Calculated properties

* Zr3Mg [Pmmm]: r2SCAN meta-GGA (remark: without LO-TO splitting) ω_max(Γ) 246 cm-1
* SnNi2In [No. 123]: PET-OMat-S (machine-learned potential) (remark: without LO-TO splitting) ω_max(Γ) 185 cm-1
* CuIr2W [No. 139]: HISS (remark: without LO-TO splitting) ω_max(Γ) 234 cm-1
* ZrSnCl6 [No. 148], -0.8% uniaxial strain along [0001]: GGA-PBEsol (remark: without LO-TO splitting) ω_max(Γ) 321 cm-1
* BaMgOS [P63mc]: SevenNet-l3i5 (machine-learned potential) (remark: without LO-TO splitting) ω_max(Γ) 599 cm-1
* Be3Zn2Se5 [R3m]: MACE-MPA-0+D3(BJ) (machine-learned potential) (remark: without LO-TO splitting) ω_max(Γ) 558 cm-1
* ZnAu3 [No. 139]: HSE06 hybrid DFT (remark: without LO-TO splitting) ω_max(Γ) 142 cm-1
* In4Ag [No. 12]: GGA-PBEsol (remark: without LO-TO splitting) ω_max(Γ) 124 cm-1